Calculated properties

compound  system  theory  result
monoclinic ZrO2(-111) hydroxylated to 4.5 bridging OH/nm²  reaction O-Zr(OMe)3* + H2O → O-Zr(OH)(OMe)2* + MeOH (co-reactant's ligand exchange; following O-H* + Zr(OMe)4 → O-Zr(OMe)3* + MeOH; the grafted Zr is bonded to two O of the surface), in-plane supercell area of 1.33 nm²  r²SCAN+rVV10  saddle-point distance R(H···O) of the bond formed in the reaction 1.22 Å; saddle-point distance R(Zr···O) of the bond formed in the reaction 2.25 Å; saddle-point distance R(O···H) of the bond broken in the reaction 1.19 Å; saddle-point distance R(Zr···O) of the bond broken in the reaction 2.18 Å; lower bound on the imaginary barrier frequency ω‡ 670 cm⁻¹
α-cristobalite SiO2(101) with 4.9 Q3 silanols (single Si-OH) per nm²  reaction O-Fe(C5H5)* + H2O + H2O → O-Fe(OH)* + CpH + H2O (co-reactant's ligand exchange; following O-H* + FeCp2 → O-Fe(C5H5)* + CpH; the grafted Fe is bonded to one O and one OH of the surface), A = 1.63 nm² per surface cell  r²SCAN+rVV10  R(H-O) in the transition-state geometry, new bond 1.00 Å; R(H-C) in the transition-state geometry, new bond 1.35 Å; R(Fe-O) in the transition-state geometry, new bond 1.90 Å; transition-state interatomic distance of the O–H bond broken in the reaction, smaller of two values 1.30 Å; transition-state interatomic distance of the O–H bond broken in the reaction, larger of two values 1.63 Å; TS bond length r(Fe–C), shortest of 5 bonds broken in the reaction 2.15 Å